DFT results

crystal  symmetry  system  method  theoretical band gap [eV]
carbon dioxide-I  -  at 2 GPa  DD-RSH-CAM  12.47
Ge5Se3Te2  C2/m  at 1.5 GPa  MN15  1.46